HSE06 gives the (0001) surface of rhombohedral Bi6SnTe10 in R-3m (Te-terminated, with Bi, Te, Bi, Te, Te, Bi, Te and Sn beneath, from the bulk band edges) an ionisation energy of 5.20 eV.